Simulation summary

Formula; Space group; Theory; Result
KNd(CO3)2; Pmn21; PBE0; atomic volume 14 Å³ per atom
Na2FeF5; C2/c; Meep, on r2SCAN+U with the gap of HSE06; "wire-grid extinction ratio (ER) at λ = 193 nm 8.5 dB; WGP transmittance at 193 nm 53 %"
BiTl2Au; Cmcm; r2SCAN+rVV10; formation energy from the elements 0.0 eV atom⁻¹
AgBS2; I-42d; DFT-r2SCAN; atomic volume 16 Å³ per atom